- BaCaMg (P4/nmm): r²SCAN volume 45.4 Å³/atom
- RaSr(O2)2 (C2/m): r²SCAN volume 16.9 Å³/atom
- Sr2CoMnO6 (I4/mmm): r²SCAN+U reflectance (450 nm) 27 %, reflectance (550 nm) 27 %, reflectance (633 nm) 26 %, reflectance (650 nm) 25 %
- Sr2OSe (P2_1/c): r²SCAN+rVV10 mean Bader charge (Sr) 1.51 e, mean Bader charge (O) -1.52 e, mean Bader charge (Se) -1.50 e
- Ba6In2O (P21/c): r²SCAN electrons per atom (filled shells, Ba 5p) 5.9, band centre from the Fermi level (filled shells, Ba 5p) -14.28 eV, electrons per atom (filled shells, In 5s) 1.7, band centre from the Fermi level (filled shells, In 5s) -4.67 eV, electrons per atom (filled shells, In 5p) 3.4, band centre from the Fermi level (filled shells, In 5p) -0.56 eV
- Tl5UTe5 (P-1): r²SCAN+rVV10 hole mass (at 4° from a) 0.31 m_e, hole mass (at 13° from [01−1]) 2.2 m_e, hole mass (at 11° from [111]) 4.0 m_e
- CaRu4P3 (P4/mmm): r²SCAN energy of formation -0.76 eV/atom
- Cs3ScPu2Te6 (C2/m): r²SCAN+rVV10 shifted to the HSE06 gap refractive index at 589 nm (nearly perpendicular to the ab plane) 2.47, refractive index at 589 nm (along b) 2.81, refractive index at 589 nm (at 4° from a) 2.88
- CsPrMo2O8 (Pccm): r²SCAN shifted to the HSE06 gap (remark: 4f levels left out) onset of direct absorption at 1 per μm 5.42 eV, calculated onset above band gap 0.32 eV, onset of direct absorption at 10 per μm 5.55 eV, direct absorption at 589 nm 0.00 per μm, efficiency of an ideal solar cell 0.5 μm thick by direct absorption 0.0 %
- AuZnIn2 (Amm2): r²SCAN energy of formation -0.14 eV/atom
- K2PdS8O26 (P-1): r²SCAN volume 14.7 Å³/atom
- CsZrPS5 (P-1): r²SCAN+rVV10 shifted to the HSE06 gap refractive index at 589 nm (at 19° from a) 2.24, refractive index at 589 nm (at 28° from c) 2.38, refractive index at 589 nm (at 7° from b) 2.47